Compound & Space group & Theory & Shear modulus [GPa] & Young's modulus [GPa] & Poisson ratio & Density [g/cm³] & Hydrostatic bulk modulus [GPa] & Universal anisotropy index \\
\hline
tetragonal Y₃NiRu₂ & P4/mmm & r2SCAN meta-GGA & 48.8 & 127 & 0.30 & 7.53 & 108 & 0.40 \\
triclinic FeGa₂Se₃S & P1 & r2SCAN meta-GGA & 24.6 & 61.9 & 0.26 & 4.66 & 42.8 & 1.1 \\
cubic SrAl₇ & Fm3̄m & r2SCAN meta-GGA & 43.1 & 105 & 0.22 & 3.01 & 61.9 & 0.27 \\
tetragonal Ca₂Ni₄AsP₃ & P4̄m2 & r2SCAN meta-GGA & 52.2 & 137 & 0.32 & 5.43 & 123 & 0.12 \\
AgZn2F5 & Cmcm & r2SCAN meta-GGA & 21.0 & 57.6 & 0.37 & 5.38 & 67.0 & 0.84 \\
orthorhombic La₃Cu₂In₇ & Cmmm & r2SCAN meta-GGA & 37.0 & 93.2 & 0.26 & 7.35 & 64.6 & 0.10 \\
monoclinic C₄H₇O₂N & P2₁ & r2SCAN+rVV10 & 5.0 & 13.4 & 0.35 & 1.47 & 9.9 & 8.0 \\
hexagonal SrAg₄In₆ & P6̄m2 & r2SCAN meta-GGA & 14.1 & 39.1 & 0.39 & 7.77 & 58.7 & 0.67 \\
tetragonal Pt₆CuSn & P4/mmm & r2SCAN meta-GGA & 59.4 & 164 & 0.38 & 18.3 & 232 & 0.46 \\
tetragonal Sc₅Co₄Au & P4/mmm & r2SCAN meta-GGA & 59.2 & 149 & 0.26 & 6.69 & 103 & 0.01 \\
tetragonal La₂Ir₄GaSb₃ & P4̄m2 & r2SCAN meta-GGA & 49.1 & 132 & 0.35 & 11.7 & 146 & 0.13 \\
YRhP & P213 & r2SCAN meta-GGA & 42.4 & 115 & 0.36 & 6.50 & 133 & 0.48 \\
tetragonal Mn₂Co₂Ni₂InGa & P4̄m2 & r2SCAN meta-GGA & 85.4 & 217 & 0.27 & 8.66 & 159 & 1.1 \\
TbAs & Fm-3m & r2SCAN meta-GGA & 58.3 & 142 & 0.21 & 7.82 & 82.7 & 0.53 \\
HgCdSe2 & R3m & r2SCAN+rVV10 & 13.4 & 37.0 & 0.38 & 6.81 & 53.6 & 1.5 \\
orthorhombic V₂CrCo₃ & Cmmm & r2SCAN meta-GGA & 91.0 & 237 & 0.30 & 7.66 & 199 & 1.0 \\
monoclinic Ba₄Zn₂Al₃ & C2/m & r2SCAN meta-GGA & 16.4 & 40.1 & 0.22 & 4.34 & 23.6 & 0.51 \\
hexagonal LaPt₂In₃ & P6/mmm & r2SCAN meta-GGA & 41.5 & 110 & 0.33 & 10.9 & 102 & 0.27 \\
V3Mn4Ga & Pmmm & r2SCAN meta-GGA & 76.9 & 181 & 0.17 & 6.76 & 92.5 & 0.60 \\
monoclinic Ca₂Pt₂Al & C2/c & r2SCAN meta-GGA & 38.9 & 101 & 0.30 & 7.75 & 82.4 & 0.29 \\
monoclinic Sr₂Zn₂In & C2/c & r2SCAN meta-GGA & 22.9 & 56.8 & 0.24 & 5.07 & 36.3 & 0.12 \\
orthorhombic CeIr₂B₂ & Fddd & r2SCAN meta-GGA & 57.5 & 157 & 0.37 & 12 & 194 & 1.8 \\
tetragonal Ti₅Co₄Pd & P4/mmm & r2SCAN meta-GGA & 63.8 & 169 & 0.32 & 6.99 & 156 & 0.54 \\
MgHfZrPd & P4mm & r2SCAN meta-GGA & 46.6 & 120 & 0.29 & 8.34 & 91.6 & 0.85 \\